Calculated properties

wurtzite AlN alloyed with Mg and Hf at 16.7% and 16.7% of the cation sites, respectively, (0001) growth plane, -1% biaxial strain, disorder represented by a single quasi-random Al$_{32}$Mg$_{8}$Hf$_{8}$N$_{48}$ supercell by r2SCAN+rVV10 (remark: not checked against measurements) -> static dielectric constant perpendicular to c at fixed strain 8.80, static dielectric constant along c at fixed strain 11.41
substitutional Ni at a site 2.2 Å below the Rh(111) surface by rev-vdW-DF2 -> Ni z-coordinate relative to the top atoms of the clean slab (positive towards vacuum) -2.20 Å, deviation of the nickel atom from the regular lattice position 0.04 Å, nearest Ni–Rh separation 2.64 Å, partial charge on Ni from Bader analysis 0.21 e, maximal displacement magnitude among host atoms 0.06 Å